Computed values

non-crystalline In-Ga oxide of metal composition In:Ga = 1:5, O atom (neighbours Ga at 1.81 Å (which has 4 O), Ga at 1.84 Å (4 O), Ga at 2.06 Å (6 O)), quenched structure 3, no defects by r2SCAN meta-GGA (remark: not checked against measurements; a learned potential made the glass) => ΔEB(O 1s, initial state) with respect to the pristine-film O average 0.09 eV
non-crystalline Ga-Zn oxide of metal composition Ga:Zn = 2:1, O atom (bonded to 3 Ga; 3.28 Å from the defect) at an O vacancy (charge +2; the missing O was bonded to 3 Ga; nearest metals Ga at 2.0 Å, Ga at 2.5 Å, Ga at 3.1 Å, Ga at 3.5 Å and Ga at 3.5 Å) by HSE06 on r2SCAN geometries (remark: such values missed their lab check; a learned potential made the glass) => nuclear quadrupole coupling constant C_Q of ¹⁷O 4.98 MHz